First-principles data

Q: What does LDA give for wurtzite-structure GaN with 4.17% of its cation sites occupied by Sc (cell relaxed to zero stress, single Ga46Sc2N48 SQS, all units switched together via the layered hexagonal phase) (remark: not checked against measurements)?
A: The ferroelectric switching barrier is 445.1 meV per formula unit and the ΔE between final and initial polarization states, E_final − E_initial, with dopants kept on their original sites is 0.0 meV per formula unit.

Task: estimate the r²SCAN+rVV10 result for an interstitial Au atom in alpha-GeTe in R3m, no. 160.
Answer: Q_Bader(Au), q = +1 -0.39 e